| crystal | symmetry | system | method | result |
|---|---|---|---|---|
| WMo3S6Se2 | Pm | -1% uniaxial strain along [010] | r²SCAN+D3(BJ) | hole mass (harmonic mean over directions) 0.776 m_e; energy relative to the unstrained cell 1.341 meV/atom; uniaxial stress, positive in tension -2.203 GPa |
| Cu₇InO₄ | C2/m | - | DFT-PBE | hole mass (harmonic mean over directions) 1.477 m_e; shear modulus (Hill average) 8.13 GPa; Young's modulus (Hill average) 23.58 GPa; Poisson's ratio (Hill average) 0.451; longitudinal speed of sound in a polycrystal 3.939 km/s |
| Zn₅MgS₃Se₃ | P3m1 | - | DFT-PBE | hole mass (harmonic mean over directions) 0.379 m_e |
| cubic barium metatitanate | - | (001) plane strained biaxially by -0.8% | DFT (LDA) | hole mass (harmonic mean over directions) 1.082 m_e; energy relative to the unstrained cell 2.051 meV/atom; mean in-plane stress, positive in tension -3.361 GPa |